| Formula | Symmetry | System | lab value | Functional | Result |
|---|---|---|---|---|---|
| cubic LaH$_{3}$ | Fm$\bar{3}$m | (110) facet, 7.8 Å film | - | r2SCAN | surface energy per unit area 0.8 J/m^2 |
| monoclinic ordered Hf$_{0.5}$Ti$_{0.5}$O$_{2}$ | Pc | - | - | MACE-MPA-0 (machine-learned potential) | volume 11 A^3/atom |
| rock-salt HfN | Fm-3m | (001) surface, 11.3 Å film | HfN (Fm-3m): work function 3.7 eV | PBE | electron work function 2.2 eV |
| monoclinic LiPSe$_{2}$ | Cc | - | - | r2SCAN | electron effective mass m* 0.40 m0 |